Computed values

BaPd2Ge (Cmcm) by r2SCAN -> calculated band gap 0.00 eV
ordered RbLiSe0.5S0.5 (P4mm, #99) by HSE06 -> calculated band gap 3.62 eV